P-doped silica glass (PSG, atomic P/Si = 1/8, Si32P4O74 supercell), reaction P=O + H2 → P(H)-OH of one molecule with one P=O bond, at one 1.45 Å bond picked as typical, with the attacked P bonded to O at 1.45, O at 1.57, O at 1.58 and O at 1.58 Å, and the double bond's O to 1 P, before the molecule comes
functional: r²SCAN+rVV10
remark: the glass is a bond-switching model
partial charge of the attacked phosphorus from Bader analysis: 3.74 e
Bader charge on the O atom of the double bond: -1.45 e